Computed values

Calculations on trigonal SP2O6F2 in No. 147 with r²SCAN+D3(BJ) yield a lowest zone-center optical phonon frequency (negative if imaginary) of -238.7 1/cm.
With PBEsol, we obtain for tetragonal NaKO in No. 129 a lowest zone-center optical phonon frequency (negative if imaginary) of 78.57 1/cm.
With PET-MAD-S 1.6+D3(BJ) (machine-learned potential), we obtain for rhombohedral AlGaPAs in No. 160 (uniaxial strain ∥ [0001]: -3%, transverse dimensions constant) a lowest zone-center optical phonon frequency (negative if imaginary) of 68.39 1/cm.
With rVV10, we obtain for trigonal SnPb5S5Te in No. 156 (-2% biaxial strain parallel to (11-20)) a lowest zone-center optical phonon frequency (negative if imaginary) of 22.07 1/cm.
With PBEsol, we obtain for tetragonal SnCuAg in No. 139 a lowest zone-center optical phonon frequency (negative if imaginary) of 66.40 1/cm.
Calculations on w-BN in P63mc (+2.25% shear strain between [1-100] and [11-20]) with MACE-MPA-0+D3(BJ) (machine-learned potential) yield a lowest zone-center optical phonon frequency (negative if imaginary) of 484.1 1/cm.
With PET-OMAD-S (machine-learned potential), we obtain for orthorhombic Ni6CuNb in No. 65 a lowest zone-center optical phonon frequency (negative if imaginary) of 109.6 1/cm.
With PBEsol, we obtain for orthorhombic AuPdRhZr in No. 47 (uniaxial strain ∥ [010]: +0.8%) a lowest zone-center optical phonon frequency (negative if imaginary) of 121.6 1/cm.
With r2SCAN, we obtain for rhombohedral Ga2Cd2O5 in No. 160 (at the lattice parameters of Cd2In2O5) a lowest zone-center optical phonon frequency (negative if imaginary) of -145.2 1/cm.
Calculations on rhombohedral Ge5SSe2Te2 in No. 160 with r2SCAN yield a lowest zone-center optical phonon frequency (negative if imaginary) of 33.69 1/cm.
Calculations on orthorhombic copper germanium selenide in No. 44 (+0.5% biaxial strain parallel to (010)) with r2SCAN yield a lowest zone-center optical phonon frequency (negative if imaginary) of 53.83 1/cm.
With PBEsol, we obtain for tetragonal Al5CuLa in No. 123 a lowest zone-center optical phonon frequency (negative if imaginary) of 111.7 1/cm, a ρab (phonon-limited, 300 K) of 17.62 uOhm cm, a phonon-limited electrical resistivity ρc at 300 K of 28.91 uOhm cm, an e-ph coupling constant of 0.491 and an electronic mean free path ℓ at 300 K of 7.607 nm.
With PBEsol, we obtain for tetragonal Cu2La4O in No. 139 a lowest zone-center optical phonon frequency (negative if imaginary) of 46.44 1/cm.
Calculations on Pb5SnTe6 in C2/m (+2.25% biaxial strain in the (100) plane, other dimensions held) with HSE06 yield a lowest zone-center optical phonon frequency (negative if imaginary) of -46.49 1/cm.
With HSE06, we obtain for cubic Cu7Co in No. 225 (remark: not the ground state; doubtful) a lowest zone-center optical phonon frequency (negative if imaginary) of 107.5 1/cm.
With r2SCAN, we obtain for orthorhombic SnPd3 in No. 59 a lowest zone-center optical phonon frequency (negative if imaginary) of 64.29 1/cm.